{"compound": "orthorhombic Sc₆Mg₅Al", "space_group": "Cmmm", "method": "r2SCAN", "ΔHf [eV/atom]": -0.12}
{"compound": "rhombohedral Ta₂Nb₃Mo₂", "space_group": "R3̄m", "method": "r2SCAN", "ΔHf [eV/atom]": -0.10}
{"compound": "cubic BaCaAuBi", "space_group": "F4̄3m", "method": "r²SCAN+rVV10", "ΔHf [eV/atom]": -0.92}
{"compound": "tetragonal V₄Rh₄Pd₅", "space_group": "I4/m", "method": "r2SCAN", "ΔHf [eV/atom]": -0.27}
{"compound": "trigonal AgZnFeF₆", "space_group": "P3̄1c", "method": "r²SCAN+U", "ΔHf [eV/atom]": -2.28}
{"compound": "tetragonal TaNb₂Mn", "space_group": "P4/mmm", "method": "r2SCAN", "ΔHf [eV/atom]": 0.05}
{"compound": "trigonal Rh₂PtGa₃", "space_group": "P3̄m1", "method": "r2SCAN", "ΔHf [eV/atom]": -0.62}
{"compound": "tetragonal Sr₂MgPd₃Sn₄", "space_group": "P4̄m2", "method": "r2SCAN", "ΔHf [eV/atom]": -0.67}
{"compound": "triclinic C₂₄H₂₇N₃O₈SZn", "space_group": "P1", "method": "r²SCAN+rVV10", "ΔHf [eV/atom]": -0.32}
{"compound": "monoclinic Co₂P₂O₇·2H₂O", "space_group": "P2₁/c", "method": "r²SCAN+U", "ΔHf [eV/atom]": -1.78}
{"compound": "NaPtPaS3", "space_group": "Cmcm", "method": "r2SCAN", "ΔHf [eV/atom]": -1.42}
{"compound": "Ti3Pd4Sn", "space_group": "Pmma", "method": "r2SCAN", "ΔHf [eV/atom]": -0.53}
{"compound": "PbTaSe2", "space_group": "P-6m2", "method": "r2SCAN", "ΔHf [eV/atom]": -0.77}
{"compound": "monoclinic Cs₂PbCoBr₆", "space_group": "C2/m", "method": "r²SCAN+U+rVV10", "ΔHf [eV/atom]": -1.35}
{"compound": "rhombohedral Y₈Ge₃AsS₄", "space_group": "R3̄m", "method": "r2SCAN", "ΔHf [eV/atom]": -1.81}
{"compound": "tetragonal magnesium telluride", "space_group": "P4/nmm", "method": "r²SCAN+rVV10", "ΔHf [eV/atom]": -0.93, "experiment": "MgTe (phase not stated): formation enthalpy -50 kcal/mol (298 K)"}
{"compound": "orthorhombic Sc₆SbTe₂", "space_group": "Pnma", "method": "r2SCAN", "ΔHf [eV/atom]": -0.92}
{"compound": "RbCeCr2O8", "space_group": "C2/m", "method": "r²SCAN+U", "ΔHf [eV/atom]": -2.31}
{"compound": "CuCr2O5", "space_group": "C2/c", "method": "r²SCAN+U", "ΔHf [eV/atom]": -1.64}
{"compound": "tetragonal ScPdSn₂", "space_group": "I4/mmm", "method": "r2SCAN", "ΔHf [eV/atom]": -0.57}
{"compound": "hexagonal Y₂Ni₃Cu", "space_group": "P6₃/mmc", "method": "r2SCAN", "ΔHf [eV/atom]": -0.32}
{"compound": "hexagonal Sc₃FeAl₃Si₂", "space_group": "P6̄2m", "method": "r2SCAN", "ΔHf [eV/atom]": -0.65}
{"compound": "orthorhombic RbTl₃Br₄", "space_group": "Cmmm", "method": "r²SCAN+rVV10", "ΔHf [eV/atom]": -1.18}
{"compound": "cubic Zr₁₂Co₆Sn", "space_group": "Im3̄", "method": "r2SCAN", "ΔHf [eV/atom]": -0.18}
{"compound": "LaAuAl5", "space_group": "P4/mmm", "method": "r2SCAN", "ΔHf [eV/atom]": -0.33}
{"compound": "tetragonal LaY₃Mg₄", "space_group": "P4/mmm", "method": "r2SCAN", "ΔHf [eV/atom]": -0.11}
{"compound": "SrZn2GaSi", "space_group": "Imm2", "method": "r2SCAN", "ΔHf [eV/atom]": -0.37}
{"compound": "rhombohedral CaOsF₆", "space_group": "R3̄", "method": "r2SCAN", "ΔHf [eV/atom]": -2.76}
{"compound": "rhombohedral La₃Y", "space_group": "R3̄m", "method": "r2SCAN", "ΔHf [eV/atom]": 0.00}
{"compound": "tetragonal Sc₂ZrIr₃", "space_group": "P4/mmm", "method": "r2SCAN", "ΔHf [eV/atom]": -1.04}
{"compound": "tetragonal ordered YMg₀.₅Zn₃.₅", "space_group": "P4̄m2", "method": "r2SCAN", "ΔHf [eV/atom]": -0.33}
{"compound": "orthorhombic Sm₃ReO₇", "space_group": "Amm2", "method": "r2SCAN", "ΔHf [eV/atom]": -3.14}